Calculations on La on Ta's site in TaSi2 (P6222) with DFT-r2SCAN (remark: not checked against measurements) yield a heat of solution of lanthanum (references: bulk La and bulk Ta) of 4.45 eV.
With r²SCAN+rVV10, we obtain for a shorted capacitor of polar (Pca21) Hf0.5Zr0.5O2 (001) between Si-ended CoSi2(001) electrodes (8 cation planes thick, ordered alloy, fluorite-type CoSi2 strained to fit the film, abrupt single-domain model, polarization counted from cubic fluorite, with 1/2 O removed and 1/2 F added for each outermost cation at its top interface, polarized away from the top interface, planes counted from the interface that the polarization points away from) (remark: not checked against measurements; the electrode is strained by up to 5.1%) a DOS at the Fermi level in cation layer 7 of 0.0043 per eV per cation and a DOS at the Fermi level in cation layer 8 of 0.12 per eV per cation.
With DD-PBE0 on HSE06 geometries, we obtain for a titanium dopant on a hafnium site paired with a native oxygen interstitial in o-HfO2 (Pca21) (charge +1, spin 1/2, about C1 symmetry, nucleus: Ti with 8 O at 1.91 to 2.70 Å, part of the defect, 2.16 Å from the atom with the most spin) (remark: transition-metal guests' couplings missed their lab check; this charge is never the stable one; the electron may be partly the host's own) an isotropic hyperfine parameter a for ⁴⁷Ti of 1.62 MHz and a ⁴⁷Ti anisotropic hyperfine coupling b (A∥ = a + 2b) of 0.23 MHz.
Calculations on an O atom (bonded to 3 Ga; 2.58 Å from the defect) at interstitial H (charge +1; as a hydroxyl; nearest metals Ga at 2.5 Å, Ga at 2.6 Å, In at 2.8 Å, Ga at 2.8 Å and In at 2.9 Å) in a-InGaO (In:Ga = 1:5) with LAK on r²SCAN geometries (remark: such values missed their lab check; a learned potential made the glass) yield a C_Q(¹⁷O) of 5.70 MHz.
Calculations on cleavage through a sheet of Sn on Mo sites in the (100) plane of Mo (Im-3m) (2.52 Sn per nm² or 1 per 4 primitive cells of the plane, neutral cell, cut between atomic planes 1.58 Å apart, with Sn in the crystal before cleaving) with DFT-r2SCAN (remark: r2SCAN probably overstates the clean faces' magnetism) yield a QTAIM atomic charge q(Sn) of -0.22 e, a minimum Sn-Mo distance of 2.801 Å and an out-of-plane expansion at the sheet of 0.07 Å.
Calculations on a chlorine dopant on an oxygen site paired with a hafnium dopant on an aluminum site in corundum (Al2O3) (ground-state structure at each charge state q) with DD-r²SCAN (remark: the supercell may bias an open shell's anisotropy; not checked against measurements) yield a P_min (q = +1, EF at VBM), lowest principal value of the elastic dipole tensor Pij (P > 0 for expansion) of 29.4 eV, an elastic dipole tensor, middle principal component, q = +1, EF at VBM, positive if the defect expands the lattice of 38.9 eV and a most positive principal value of the elastic dipole tensor for charge state +1, Fermi level pinned at the VBM (positive for an expansive defect) of 44.9 eV.
Calculations on a silver dopant on a zirconium site in monoclinic ZrO2 (charge +1, atom: Ag with 6 O at 1.98 to 2.14 Å, part of the defect) with DFT-r2SCAN (remark: metastable, as the same atoms form a lower defect; the ground state's spin is unsure) yield a ground-state partial charge on silver from Bader analysis of 1.47 e.
With RPBE, we obtain for Ta diffusion along the Σ11 (113)[1-10] symmetric tilt grain boundary in fcc Ir (remark: the same calculation in r2SCAN missed its lab check) an Em of the Ta–vacancy complex on Ir sites, ∥ [1-10] of 1.31 eV and an Em of the Ta–vacancy complex on Ir sites, ∥ [33-2] of 2.44 eV.
With r²SCAN ΔSCF, we obtain for a substitutional beryllium atom paired with a substitutional oxygen atom in diamond (C) (charge 0, atom: O with 3 C at 1.59 to 1.60 Å and 1 Be at 1.68 Å, part of the defect) (remark: such values missed their lab check; one k-point can split like atoms by about 0.3 eV) an O 1s core-level shift with respect to the oxygen interstitial in the 0 charge state of 3.02 eV, an initial-state contribution to the O 1s core-level shift relative to interstitial O in charge state 0 of 4.70 eV and a core-hole screening contribution to the O 1s binding-energy shift with respect to the oxygen interstitial with charge 0 of -1.68 eV.
Calculations on the aqueous cleavage of the Si-N bond of Si(NHSiH3)F2-NHSiH3 (a cluster model of silicon nitride) by HF with HCl (3 further explicit waters, etchant at 1 mol/L, its parts already together, associative path) with r²SCAN-D4/SMD//B3LYP-D4 (remark: this method missed its lab check; the change with temperature is unreliable; ωB97M-V's Si-N barriers are far below those from measured etch rates) yield a log10 of the Eyring rate constant per bond (s⁻¹) at 80 °C and 1 M preassociated etchant of 4.8.
With r²SCAN+rVV10, we obtain for hexafluorobutadiene adsorbed on bare Cu(100) (coverage 0.99 per nm², intact) (remark: this method missed its lab check) an adsorption energy E_ads (negative = exothermic) of -1.26 eV.
Calculations on a nitrogen dopant on an oxygen site in zincite (ZnO) (1 × 10^20 defects per cm^3, each with charge +1 and 2 unpaired electrons, no phonon scattering by free carriers) with HSE06 (partly with r²SCAN force constants) + T-matrix and Boltzmann transport (remark: the same calculation in r2SCAN missed its lab check on dopants that give free carriers; leaves out scattering by the defect's spin or reorientation; from a small supercell, whose images affect the defect strongly) yield a mean rate of pure mass-difference scattering of phonons by defects at 1.5 THz of 0.00064 ns⁻¹, a mean rate of pure mass-difference scattering of phonons by defects at 2 THz of 0.0019 ns⁻¹, a mean rate of pure mass-difference scattering of phonons by defects at 3 THz of 0.014 ns⁻¹ and a mean rate of pure mass-difference scattering of phonons by defects at 4 THz of 0.015 ns⁻¹.
Calculations on a lithium dopant on a magnesium site paired with an interstitial hydrogen atom in periclase (MgO) (charge -1, spin 1/2, about C3v symmetry, nucleus: Mg with 6 O at 1.98 to 2.12 Å, 3.62 Å from the atom with the most spin, mean of 3 alike) with PBEsol on HSE06 geometries (remark: this charge is never the stable one) yield an e²qQ/h for ²⁵Mg of -6.35 MHz and an atomic spin population (Voronoi partitioning) of 0.007 electrons.
Calculations on one N2 molecule in amorphous phase of Nb2O5 (at one cell's bottleneck, in a ring of 7 Nb and 7 O atoms, centred 1.93 Å from the nearest atom of the undisturbed glass, closest contact N to O 2.31 Å) with r²SCAN+rVV10 (remark: not checked against measurements; a learned potential made the glass; bonds of the glass change) yield an overall permeation barrier along the optimal minimum-energy path (MEP) through the glass, referenced to the isolated gas species of 1.96 eV, an Ea for diffusion (highest transition state on the easiest route through the glass vs. the most stable site) of 2.20 eV and a zero-point energy (ZPE) correction to the energy barrier for permeation of 0.07 eV.
With HISS, we obtain for a single germanium vacancy near the boundary between SiO2 and (110) Si0.75Ge0.25 pseudomorphically strained to silicon (distance from interface 2 into Si0.75Ge0.25 = 4.6 Å, 4 bonds to Si) (remark: one site in one model; shallow levels aren't counted; the defect moves or rebonds away from this site) an equilibrium charge state with EF = E_VBM of Si0.75Ge0.25 of 1 e and a stable charge state for the Fermi level at the Si0.75Ge0.25 conduction band minimum of -2 e.
With HISS, we obtain for a scandium dopant on a hafnium site paired with a missing oxygen atom in ZrHfO4 (Pc) (2Hf+2Zr-coordinated O site (mean 2.19 Å), net spin polarization 1 μB in the -2 charge state and 0 μB in the -3 charge state, -3 state taken in its metastable configuration) (remark: the pair isn't bound at some charges; the host also self-traps holes; such values missed their lab check) a vertical emission energy for radiative hole capture at charge state -3 of 5.51 eV.